First-principles data

Task: estimate the transition-state theory on r²SCAN+rVV10 (no better than guessing on published processes) result for the initial uptake of W(CO)6 with no inhibitor on bare TiN(100) versus amorphous SiO2 with 4.1 OH per nm² (precursor at 10 Pa) (remark: this method missed its lab check on sticking probabilities; first steps on ideal surfaces, not a film's selectivity; one patch of a glass that a learned potential made; the slab has a lower form; this approach missed its lab check on selectivity).
Answer: log10 of the uptake rate on TiN(100) over that on SiO2 (150 °C) 12.5